compound & symmetry & functional & remark & E$_{form}$ [eV atom⁻¹] \\
\hline
HgCo$_5$ & Cmmm & mBEEF & doubtful: it includes the strain energy of another functional's geometry & 0.14 \\
NiPt$_2$La$_3$Mg$_3$ & P$\bar{6}$2m & SCAN & doubtful: it includes the strain energy of another functional's geometry & -0.81 \\